Crystal  Space group  Case  Method  Remark  Result
RhSi  Pnma  Cr migration by the vacancy mechanism, on Rh's site, paired with a vacancy of Rh, axes b < a < c, rich limits set by the pure elements or spontaneous vacancies, ignoring other compounds  r2SCAN  this method missed its lab check; an upper bound; diffusion in real samples may be far faster  Q with thermal equilibrium vacancies (Rh-rich limit) 5.85 eV; Q with thermal equilibrium vacancies (Si-rich limit) 4.15 eV
ScAl  Pm-3m, cubic  Mn diffusion via vacancies, Sc sublattice, paired with V_Sc, rich limits at the elemental references or the onset of spontaneous vacancy formation, other compounds not considered  optB86b-vdW on r²SCAN geometries  the same calculation in r2SCAN missed its lab check; the whole cell distorts, so it may depend on the cell's size; an upper bound; diffusion in real samples may be far faster  Q with thermal equilibrium vacancies (Sc-rich limit) 2.62 eV; Q with thermal equilibrium vacancies (Al-rich limit) 1.67 eV
OsAl  Pm-3m  Ru migration by the vacancy mechanism, on Al's site, paired with a vacancy of Al, rich limits set by the pure elements or spontaneous vacancies, ignoring other compounds  PBEsol on r²SCAN geometries  the same calculation in r2SCAN missed its lab check; an upper bound; diffusion in real samples may be far faster  Q with thermal equilibrium vacancies (Os-rich limit) 5.99 eV; Q with thermal equilibrium vacancies (Al-rich limit) 6.70 eV
Ru2Al3  I4/mmm, tetragonal  Ta diffusion via vacancies, starting pair Ta_Ru–V_Ru, lowest pair with Ta at Al's site, elemental or spontaneous-vacancy rich limits, no competing compounds  r2SCAN  this method missed its lab check; an upper bound; diffusion in real samples may be far faster  Q with thermal equilibrium vacancies (Ru-rich limit) 5.78 eV; Q with thermal equilibrium vacancies (Al-rich limit) 3.87 eV